First-principles data

Calculations on the reaction Sn-O-H* + HfCl4 → Sn-O-HfCl3* + HCl (next cycle's ligand exchange; following O-H* + SnCl4 → O-SnCl3* + HCl and then O-SnCl3* + H2O → O-SnCl2(OH)* + HCl and then O-SnCl2(OH)* + H2O → O-SnCl(OH)2* + HCl and then O-SnCl(OH)2* + H2O → O-Sn(OH)3* + HCl; the grafted Sn is bonded to one O and one OH of the surface) on low-cristobalite SiO2(101) with 4.9 single silanol groups per square nanometre (cell cross-section 1.63 nm² parallel to the surface) with transition-state theory on rev-vdW-DF2//r²SCAN+rVV10 (remark: r2SCAN+rVV10 missed its lab check on barriers; a lower path may exist; the products lie above the transition state; the starting surface has a lower form) yield a log10 of the rate constant of crossing the barrier in s⁻¹ (from the adsorbed state, 100 °C) of 1.2.